Computed values

r2SCAN meta-GGA gives NbTi$_{2}$InB in P4/mmm a theoretical density of 6.363 g cm⁻³, an average nearest-neighbor distance of 2.346 Å, a unit cell dimension a of 4.317 Å, a unit-cell parameter c of 4.401 Å and a mean Nb-site bond distance (CN = 2) of 2.200 Å.
r2SCAN meta-GGA predicts that Cs$_{5}$AuSOSe in P4mm has a theoretical density of 4.144 g cm⁻³, an average nearest-neighbor distance of 2.836 Å, a unit cell dimension a of 6.114 Å, a unit-cell parameter c of 10.60 Å, an average distance from O to the nearest atom of 2.014 Å and an average distance from S to the nearest atom of 2.274 Å.
r2SCAN meta-GGA predicts that YInOSe$_{2}$ in P4/nmm has a theoretical density of 5.908 g cm⁻³, an average nearest-neighbor distance of 2.459 Å, a unit cell dimension a of 3.967 Å, a unit-cell parameter c of 13.49 Å and a mean Y-site bond distance (CN = 4) of 2.263 Å.
r2SCAN meta-GGA gives BaSrW$_{2}$O$_{8}$ in I-4 a theoretical density of 6.306 g cm⁻³, an average nearest-neighbor distance of 1.939 Å, a unit cell dimension a of 5.556 Å, a unit-cell parameter c of 12.29 Å, a mean Ba–neighbor distance (8 nearest neighbors) of 2.721 Å and a mean Sr–neighbor distance (8 nearest neighbors) of 2.648 Å.